DFT results

Task: estimate the r²SCAN+U result for a RbMnP2O7(100) slab [P21/c, No. 14] (terminated by O over PO and 2 O).
Answer: filled surface states above valence top 0.61 eV and tensile surface stress averaged over directions 0.5 N/m

Q: What does DFT-HSE06 give for a vacancy on the Cu sublattice (V(Cu)) in β-BaCu4S3 (Wyckoff site 8f, x = 0, y = 0.09, z = 0.52) (remark: The perfect crystal gains by a distortion that a defect or a carrier set off in another calculation, so it is probably unstable at 0 K, and these numbers are for the undistorted form)?
A: The transition level above valence band (0/-1) is 0.01 eV and the transition level below conduction band (0/-1) is 0.87 eV.

Q: What does r²SCAN+rVV10 with HSE06 band edges give for Cd on the Zn site (Cd(Zn)) in ordered Cd0.875Zn0.125Te [F-43m, No. 216] (in the growth regime where the defect forms most readily) (remark: Its formation energy is below zero at every Fermi level, so either the crystal takes up this defect in bulk, or a competing phase that would limit it isn't listed)?
A: The formation energy with Fermi level in mid gap is -0.13 eV.

Q: What does r²SCAN with HSE06 band edges give for a vacancy on the Ba sublattice (V(Ba)) in BaBe2Si2O7 [Pmn21, No. 31] (in the growth regime where the defect forms most readily)?
A: The formation energy with Fermi level at valence band top (charge +1) is 5.01 eV, the formation energy with Fermi level at valence band top (charge -1) is 5.69 eV and the formation energy with Fermi level at valence band top (charge -2) is 7.99 eV.

Task: estimate the DFT-HSE06 result for S hopping between interstitial positions in β-gallium oxide (charge state +2) (remark: this method missed its lab check).
Answer: migration barrier (along [0 1 0]) 0.84 eV

Q: What does DFT-r2SCAN give for a random solid solution of ZrV0.75Mn0.25P [Pnma, No. 62]?
A: The formation energy is -1.2 eV/atom.

Q: What does r²SCAN+rVV10 with HSE06 band edges give for Li on Sr's site in Sr3GeO [Pnma] (site 8d at 0.22 0.03 0.72)?
A: The transition level above valence band (0/-1) is 0.01 eV and the transition level below conduction band (0/-1) is 0.73 eV.

Task: estimate the DFT-r2SCAN result for a self-trapped hole (STH) in RuSi4P4 [P1, No. 1] (remark: no self-trapped carrier was found).
Answer: trapping energy 0.00 eV